With r2SCAN+rVV10, we obtain for the (111) surface of fluorite-type RaF₂ a surface formation energy of 0.40 J m-2.
Calculations on the (201) surface of Nb₃MgN₄ (Cmmm, #65) with DFT-r2SCAN yield a surface formation energy of 1.32 J m-2.
Calculations on ZrTi2N (Cmmm) with DFT-r2SCAN yield a ρ_calc of 5.51 g/cc, an energy above the convex hull of competing phases of -13 meV atom⁻¹, an E_coh of 6.07 eV atom⁻¹ and a DOS at the Fermi level of 0.37 per eV per atom.
Calculations on cristobalite-type BPO4 (I-4) with the Bethe-Salpeter equation for an X-ray absorption spectrum (on r2SCAN's bands) yield a σ_abs at the first B K-edge XAS peak (BSE) of 21.6 Mb.
With DFT-r2SCAN, we obtain for the (100) surface of InNi₄Sc (F4̄3m, #216) (without spin polarization) a surface formation energy of 1.89 J m-2.
With DFT-HSE06, we obtain for Mo₅SrO₈ (P2₁/c, #14) a net magnetic moment μ of 0.00 μB/atom.
With Boltzmann equation in PET-OMat, on a structure that the potential relaxed and DFT didn't, we obtain for Ga₂Sc₄O (I4/mmm, #139) (temperature: 300) (remark: without scattering by electrons; metallic, and in good metals electrons carry most of the heat; the lattice part leaves out scattering by electrons, so may be too high) a lattice thermal conductivity along the b axis at 300 K from the Boltzmann transport equation with a machine-learning potential of 6.32 W m⁻¹ K⁻¹ and a κL,c(300 K) from MLIP + phonon BTE of 1.87 W m⁻¹ K⁻¹.
Calculations on SnZn₂Se₄ (I4̄2m, #121) with r2SCAN+rVV10 yield a ρ_calc of 5.32 g/cc, an energy above the convex hull of competing phases of 25 meV atom⁻¹ and an E_coh of 3.16 eV atom⁻¹.